[r²SCAN+rVV10] Nd₂ZnSb₄ (P4̄m2, no. 115), (112) slab: γ_surf = 0.88 J m-2
[r²SCAN] RbAlTi₃O₈ (Cm, no. 8), (001) slab (remark: may be polar): γ_surf = 1.03 J m-2
[r²SCAN] Mg3Al4Mo(HPO4)4(PO4)4·8H2O (P1), (001) surface (remark: may be polar): γ_surf = 0.69 J m-2
[r²SCAN] ScPtCu₂ (I4/mmm, no. 139), (001) slab: γ_surf = 1.74 J m-2
[r²SCAN] Ca6Sn2O (Fm-3m), (331) surface (remark: may be polar): γ_surf = 0.86 J m-2
[r²SCAN] Ti₃Ge (I4̄, no. 82), (310) slab: γ_surf = 1.91 J m-2
[r²SCAN+D4] Te₃SeO₈ (P1̄, no. 2), (001) slab: γ_surf = 0.20 J m-2
[r²SCAN] Ca₂Cd₂P₃ (C2/m, no. 12), (001) slab: γ_surf = 0.80 J m-2
[r²SCAN+rVV10] Li₂AuSb (F4̄3m, no. 216), (110) slab: γ_surf = 0.61 J m-2
[r²SCAN] CaLu2O4 (Pnma), (100) surface: γ_surf = 1.21 J m-2
[r²SCAN] Ta2Ni5 (Ibam), (120) surface, no spin: γ_surf = 2.43 J m-2
[r²SCAN] Th₃GeO₈ (I4̄2m, no. 121), (102) slab: γ_surf = 1.17 J m-2
[r²SCAN] PtGa (P4/mmm, no. 123), (112) slab: γ_surf = 0.32 J m-2
[r²SCAN+rVV10] KCaPt₆B₂ (P6/mmm, no. 191), (101̄2) slab: γ_surf = 1.45 J m-2
[r²SCAN+rVV10] RbYS₄ (P4/nbm, no. 125), (001) slab: γ_surf = 0.50 J m-2
[r²SCAN+rVV10] BiMg₂O₂(PO₄) (Cmcm, no. 63), (221) slab: γ_surf = 1.02 J m-2
[r²SCAN] BaZr(AsO₄)₂ (C2/m, no. 12), (201) slab: γ_surf = 0.61 J m-2
[r²SCAN+rVV10] CaCd2Sb2 (P-3m1), (10-11) surface: γ_surf = 0.49 J m-2
[r²SCAN+rVV10] Ba2GeSe4 (P21/m), (011) surface: γ_surf = 0.39 J m-2
[r²SCAN] orthorhombic Ni₃(AsO₄)₂, (110) slab: γ_surf = 1.21 J m-2
[r²SCAN] Y₄TaN₅ (I4, no. 79), (130) slab: γ_surf = 1.20 J m-2
[r²SCAN] CuMg₂InSe₄ (I4̄2m, no. 121), (102) slab: γ_surf = 0.50 J m-2
[DFT-LDA] Ca₂Pt₂Ge (C2/c, no. 15), (111) slab: γ_surf = 1.15 J m-2
[r²SCAN] TaPd6Cd (P4/mmm), (001) surface: γ_surf = 1.34 J m-2
[r²SCAN] Mg5Rh14B10 (Fmmm), (011) surface: γ_surf = 1.82 J m-2
[r²SCAN+rVV10] GaSb₁₅Br₄₈ (Cm, no. 8), (110) slab: γ_surf = 0.16 J m-2
[r²SCAN] Ti₃NbIn₂N₂ (P3m1, no. 156), (101̄2) slab: γ_surf = 1.70 J m-2
[GGA-PBEsol] A15 Nb₃Pt (Pm3̄n, no. 223), (211) slab: γ_surf = 2.66 J m-2
[r²SCAN+rVV10] ZrNiPb (F-43m), (100) surface, no spin (remark: may be polar): γ_surf = 2.05 J m-2
[r²SCAN] Cu2RhO5 (C2/c), (10-1) surface: γ_surf = 0.94 J m-2
[r²SCAN] TbMn2Si2 (I4/mmm), (105) surface: γ_surf = 1.63 J m-2
[r²SCAN] ScZrOs₂ (Fm3̄m, no. 225), (110) slab: γ_surf = 2.53 J m-2